Simulation summary

Crystal; Symmetry; Theory; Result
MgFe₃O₁₃P₃; P2₁/m; r2SCAN+U; "electron density of states mass 5.2 m_e; effective density of conduction states at 300 K 2.9e+20 per cm³; distance to the next conduction band of its spin 0.05 eV; distance to the conduction bottom of the other spin 0.58 eV; hole mass 2.5 m_e; hole density of states mass 3.1 m_e"
Ni₂Tl₃F₇; Cmmm; HSE06; sizes of the largest moments within atomic spheres (Ni) 1.74 μB
SnBa₂Sb₂; Cmc2₁; r2SCAN+rVV10; "mean Bader basin volume (Ba) 30.1 Å³; mean Bader basin volume (Sn) 34.1 Å³; mean Bader basin volume (Sb) 47.6 Å³"
BaGe₂O₂N₂; Pbcn; r2SCAN; volume 14.7 Å³ per atom
Na5Y4Si4O16F; I-4; HSE06; calculated band gap 6.69 eV
Al₂Ba₃Ge₃; Cmcm; r2SCAN; formation energy -0.59 eV per atom
LiTiBr4; P2/m; r2SCAN+U+rVV10; "electron mass within layers 9.1 m_e; electron density of states mass 11 m_e; effective density of conduction states at 300 K 9.2e+20 per cm³; distance to the next conduction band of its spin 0.02 eV; hole mass 4.2 m_e; hole mass within layers 2.9 m_e"
La3Nb8O24; C2/m; r2SCAN; "mean Bader charge (La) 2.19 e; mean Bader charge (Nb) 2.88 e; mean Bader charge (O) -1.23 e"
Au₃La₂Sr; Cmmm; r2SCAN; formation energy -0.83 eV per atom
InLa₂Rb₃O₆; C2/m; r2SCAN; "electron mass (at 2° from a) 0.44 m_e; electron mass (along b) 0.46 m_e; electron mass (at 2° from the normal to the ab plane) 0.49 m_e"
CuCs₅PoO₂; P4/mmm; HSE06; "calculated least direct gap 1.82 eV; calculated band gap with spin-orbit coupling 1.77 eV; calculated least direct gap with spin-orbit coupling 1.80 eV"
Na2LiBe2H7; P-421m; r2SCAN; volume 10.1 Å³ per atom